First-principles data

Within DFT-r2SCAN, the Mn-Pd-Pt compound MnPd₂Pt₅ [I4/mmm, tetragonal] is found to have a R at λ = 450 nm of 66 %, a R at λ = 550 nm of 72 %, a R at λ = 633 nm of 72 % and a R at λ = 650 nm of 72 %.
La2AlSb4 [P-4m2] was studied in r2SCAN+rVV10, where its R at λ = 450 nm equals 47 %, its R at λ = 550 nm equals 43 %, its R at λ = 633 nm equals 38 % and its R at λ = 650 nm equals 38 %.
Within DFT-r2SCAN, La₂MgIr₄P₃ (lanthanum magnesium iridium phosphide) [P-4m2, tetragonal] is found to have a R at λ = 450 nm of 47 %, a R at λ = 550 nm of 46 %, a R at λ = 633 nm of 44 % and a R at λ = 650 nm of 44 %.
the V-Rh-Ir compound VRh₅Ir₆ [Immm, orthorhombic] was studied in DFT-r2SCAN, where its R at λ = 450 nm equals 75 %, its R at λ = 550 nm equals 77 %, its R at λ = 633 nm equals 77 % and its R at λ = 650 nm equals 77 %.
ZnSc₆S₅ (zinc scandium sulfide) [C2/m, monoclinic] was studied in DFT-r2SCAN, where its R at λ = 450 nm equals 40 %, its R at λ = 550 nm equals 54 %, its R at λ = 633 nm equals 58 % and its R at λ = 650 nm equals 59 %.
the Zr-Rh-Pt-Zn compound Zr₃Rh₂PtZn₃ [P-62m, hexagonal] was studied in DFT-r2SCAN, where its R at λ = 450 nm equals 52 %, its R at λ = 550 nm equals 54 %, its R at λ = 633 nm equals 53 % and its R at λ = 650 nm equals 53 %.
the Ba-Mg-In-Sn compound BaMg₂InSn [P4/nmm, tetragonal] was studied in DFT-r2SCAN, where its R at λ = 450 nm equals 51 %, its R at λ = 550 nm equals 48 %, its R at λ = 633 nm equals 42 % and its R at λ = 650 nm equals 41 %.
Within DFT-r2SCAN, the Nb-Pd-Pt compound NbPd₅Pt₆ [Immm, orthorhombic] is found to have a R at λ = 450 nm of 66 %, a R at λ = 550 nm of 69 %, a R at λ = 633 nm of 69 % and a R at λ = 650 nm of 70 %.
Within DFT-r2SCAN, the Pt-Cu compound PtCu₃ [I4/mmm, tetragonal] is found to have a R at λ = 450 nm of 58 %, a R at λ = 550 nm of 64 %, a R at λ = 633 nm of 67 % and a R at λ = 650 nm of 68 %.
the Hg-Tl compound Hg₃Tl [Pm-3m, cubic] was studied in DFT-r2SCAN, where its R at λ = 450 nm equals 65 %, its R at λ = 550 nm equals 45 %, its R at λ = 633 nm equals 39 % and its R at λ = 650 nm equals 41 %.
Within DFT-r2SCAN, the Sc-Cu-Ga compound Sc₅Cu₂Ga₅ [C2/m, monoclinic] is found to have a R at λ = 450 nm of 55 %, a R at λ = 550 nm of 54 %, a R at λ = 633 nm of 52 % and a R at λ = 650 nm of 51 %.
Within DFT-r2SCAN, the Y-Ru-Ga compound YRu₂Ga₂ [I4/mmm, tetragonal] is found to have a R at λ = 450 nm of 56 %, a R at λ = 550 nm of 59 %, a R at λ = 633 nm of 58 % and a R at λ = 650 nm of 58 %.